Simulation summary

r²SCAN+rVV10 predicts that the reaction O-AlMe(OiPr)* + H2O → O-AlMe(OH)* + iPrOH (co-reactant's ligand exchange; following O-H* + AlMe2(OiPr) → O-AlMe(OiPr)* + CH4; the grafted Al is bonded to one O and one OH of the surface) on α-cristobalite SiO2(101) surface with 4.9 single silanol groups/nm² (1.63 nm² supercell) (remark: this method missed its lab check on barriers) has an activation barrier (from the adsorbed state) of 0.29 eV, a transition-state energy (relative to the separated reactants) of -0.75 eV, a reverse barrier (from the adsorbed products) of 0.08 eV and an overall barrier (largest rise from any state to a later one, desorption included) of 1.56 eV.